At the r²SCAN+D3(BJ)-ATM level, BaIn2Te4 (P4/nbm) shows a computed band gap of 1.24 eV. At the HSE06 level, Na2SnGeCl6 (R3) (constrained to the Na2SnGeBr6 lattice) (remark: doubtful: a control may not isolate what it is meant to, or may not be quite as described) shows a frequency of the lowest Γ-point optical mode (negative values denote imaginary frequencies) of 18.66 1/cm. At the evGW@r²SCAN level, CaN2Cl2 (C2/m) (+2.4% biaxial (001) strain at constant perpendicular cell length) shows a computed band gap of 10.82 eV. According to SevenNet-l3i5 (machine-learned potential), Rh2IrSb (I4/mmm) (remark: doubtful: it relaxed to a cell whose proportions differ from the given one's by over 8%; without LO-TO splitting) has a highest-frequency Γ mode without LO–TO splitting of 151 1/cm.